{"formula": "Bi2CuRhO6", "sg": "P2_1/c", "xc": "r2SCAN+U", "V/N [Å³/atom]": 12.4}
{"formula": "Sc2RhGa3", "sg": "P6_3/mmc", "xc": "r²SCAN", "V/N [Å³/atom]": 16.6}
{"formula": "Cs3AgCr2O8", "sg": "P-3m1", "xc": "r²SCAN", "V/N [Å³/atom]": 18.9}
{"formula": "RhPtZnGa", "sg": "F-43m", "xc": "r²SCAN", "V/N [Å³/atom]": 13.8}
{"formula": "Gd3Ni19B10", "sg": "C2/m", "xc": "r²SCAN", "V/N [Å³/atom]": 10.2}
{"formula": "La3AuGa3", "sg": "C2/m", "xc": "r²SCAN", "V/N [Å³/atom]": 26.2}
{"formula": "BaIr3Si2", "sg": "P6/mmm", "xc": "r²SCAN", "V/N [Å³/atom]": 17.5}
{"formula": "CsRb2KSb2O5", "sg": "Cm", "xc": "r²SCAN", "V/N [Å³/atom]": 24.2}
{"formula": "Rb3CaMn2Cl9", "sg": "P-3m1", "xc": "r2SCAN+U+rVV10", "V/N [Å³/atom]": 27.0}
{"formula": "Tl2RuF6", "sg": "C2/m", "xc": "r²SCAN", "V/N [Å³/atom]": 16.3}
{"formula": "CaAuSi", "sg": "Pnma", "xc": "r²SCAN", "V/N [Å³/atom]": 20.1}
{"formula": "Zr2CrPd", "sg": "P4/mmm", "xc": "r²SCAN", "V/N [Å³/atom]": 18.1}